Computed values

Crystal & Symmetry & Case & Theory & Remark & Result & observed \\
\hline
ZB indium(III) phosphide (110) & - & 10.4 Å slab & evGW0@r2SCAN & - & calculated VBM–CBM gap 2.1 eV & bulk InP (zincblende, F-43m): band gap 1.34 eV (300 K, direct) \\
LaAlB$_2$O$_6$ & R$\bar{3}$ & substitutional yttrium impurity at the lanthanum site (YLa), 1 out of 4 & HSEsol & - & calculated largest energy gap near the Fermi level 7.116 eV; calculated energy gap between occupied and unoccupied states 7.116 eV & - \\
WC-type NbN & P-6m2 & - & PBEsol+DMFT & - & largest long-lived d-shell local moment in the paramagnetic state 0.000 Bohr magnetons; maximum equal-time d-shell moment 1.567 Bohr magnetons & - \\
cobalt nickel zinc carbide Co$_4$Ni$_2$Zn$_2$C & P4/mmm & - & PBEsol & doubtful: the cell and its end members may not have kept one structure & ΔH$_{mix}$ relative to Ni$_6$Zn$_2$C (P4/mmm) and Co$_6$Zn$_2$C (P4/mmm) 14.33 meV atom⁻¹ & - \\